Computed values

| formula | symmetry | case | functional | remark | result |
|---|---|---|---|---|---|
| MgLa₂ | #123 | (110)-oriented surface, 7.9 Å thick | r2SCAN+SOC | - | average DOS within approximately ±0.2 eV of the Fermi level 1.251 states/eV per atom |
| CaNbRh₂ | #123 | (110)-oriented surface, 8.9 Å thick | rev-vdW-DF2 | - | average DOS within approximately ±0.2 eV of the Fermi level 0.851 states/eV per atom |
| CaY₂Zn₂ | #127 | (100)-oriented surface, 12.3 Å thick | HISS | - | average DOS within approximately ±0.2 eV of the Fermi level 0.821 states/eV per atom |
| NiCuAl₃ | #160 | (11-20)-oriented surface, 5.5 Å thick | HISS | doubtful | average DOS within approximately ±0.2 eV of the Fermi level 0.287 states/eV per atom |
| TiMo₃ | #71 | - | r²SCAN | - | average DOS within approximately ±0.2 eV of the Fermi level 0.620 states/eV per atom; avg. Fermi velocity vF 5.154 10⁵ m/s |
| V₆Au | - | (10-10)-oriented film, thickness ≈ 10 Å, indexed as {541} in the underlying cubic cell | r²SCAN | - | average DOS within approximately ±0.2 eV of the Fermi level 1.097 states/eV per atom |
| TaWGe2Si2 | P4/mmm | (110) surface, 11.6 Å film | optPBE-vdW | doubtful | average DOS within approximately ±0.2 eV of the Fermi level 0.586 states/eV per atom |
| Ag3Al7 | - | (110) film, about 12 Å thick ({551} on the underlying cubic axes), with Sn for the outermost Al | r²SCAN | doubtful | average DOS within approximately ±0.2 eV of the Fermi level 0.317 states/eV per atom |
| Fe₄Co₃PtNi₂ | #99 | - | PBEsol | - | average DOS within approximately ±0.2 eV of the Fermi level 0.888 states/eV per atom; spin polarisation of the electronic states near the Fermi level -59.23 %; maximum spin magnetic moment on a single atom 2.787 Bohr magnetons |
| LaIrGe2 | Cmcm | - | r2SCAN+SOC | - | average DOS within approximately ±0.2 eV of the Fermi level 0.500 states/eV per atom |
| BaTiH₄ | #166 | (11-20)-oriented surface, 3.4 Å thick | PBEsol | - | average DOS within approximately ±0.2 eV of the Fermi level 0.622 states/eV per atom |
| HfFeNiSi₂ | #119 | (100)-oriented surface, 7.4 Å thick | HISS | - | average DOS within approximately ±0.2 eV of the Fermi level 0.289 states/eV per atom; spin polarisation of the electronic states near the Fermi level 29.26 %; maximum spin magnetic moment on a single atom 2.605 Bohr magnetons |
| CaLa₂Te₃ | - | (10-10)-oriented film, thickness ≈ 12 Å, indexed as {211} in the underlying cubic cell | PBEsol | - | average DOS within approximately ±0.2 eV of the Fermi level 0.834 states/eV per atom |
| Nb₅Ru₃ | #123 | (110)-oriented surface, 11.2 Å thick | HSE06 | - | average DOS within approximately ±0.2 eV of the Fermi level 0.639 states/eV per atom |
| ZrAuCu | #187 | (11-20)-oriented surface, 6.7 Å thick | PBEsol | - | average DOS within approximately ±0.2 eV of the Fermi level 1.074 states/eV per atom |
| SrPd2Ga | P63/mmc | - | SOGGA | - | average DOS within approximately ±0.2 eV of the Fermi level 0.469 states/eV per atom |